Computed values

Task: estimate the HSE06 on r2SCAN geometries result for a Zn atom (with a share of the trapped electrons; neighbours O at 1.98, 2.05 and 2.12 Å; nearest metal Zn at 2.37 Å; 2.39 Å from the defect) at interstitial H (charge -1; as a hydroxyl; nearest metals Zn at 2.4 Å, Zn at 2.5 Å, Zn at 2.7 Å, Zn at 2.8 Å and Zn at 2.8 Å) in In-Zn-O in the amorphous phase (In:Zn at. ratio 1:5) (remark: such values missed their lab check; a learned potential made the glass; it may ionize in a larger cell; metals trap two of the electrons, and in HSE06 such forms are almost never as stable as charge +1).
Answer: QCC C_Q for Zn-67 24.7 MHz and EFG asymmetry parameter η 0.41

Task: estimate the DFT-r2SCAN result for a Zn atom (bonded to 4 O; 3.22 Å from the defect) at an O vacancy (charge 0; the missing O was bonded to 1 Ga and 2 Zn; nearest metals Zn at 1.6 Å, Zn at 1.6 Å, Ga at 2.4 Å, Zn at 2.7 Å and Zn at 2.8 Å) in amorphous Ga-Zn oxide (Ga:Zn = 1:5) (remark: such values missed their lab check; a learned potential made the glass; the sign means little, as η is near 1).
Answer: QCC C_Q for Zn-67 8.7 MHz and EFG asymmetry parameter η 0.92